1. amorphous InGaZnO₄ (a-InGaZnO₄), Ga atom (with a share of the trapped electrons; neighbours O at 1.85, 1.86 and 1.93 Å; nearest metal Zn at 2.50 Å; 2.21 Å from the defect) at interstitial H (charge -1; as a hydroxyl; nearest metals Ga at 2.2 Å, Zn at 2.3 Å, Ga at 2.7 Å, Ga at 2.7 Å and In at 3.0 Å): LAK on r²SCAN geometries (remark: such values missed their lab check; a learned potential made the glass; metals trap two of the electrons, and in HSE06 such forms are almost never as stable as charge +1) quadrupole coupling C_Q of ⁷¹Ga 8.0 MHz, field-gradient asymmetry η 0.69
2. amorphous Ga2O3, Ga atom (bonded to 4 O; to 5 O without the defect; 2.54 Å from the defect) at an O vacancy holding one H (charge +1; as H on metal; the missing O was bonded to 3 Ga; nearest metals Ga at 1.7 Å, Ga at 1.9 Å, Ga at 2.5 Å, Ga at 3.1 Å and Ga at 3.5 Å): r2SCAN meta-GGA (remark: such values missed their lab check; a learned potential made the glass) quadrupole coupling C_Q of ⁷¹Ga 46.2 MHz, field-gradient asymmetry η 0.30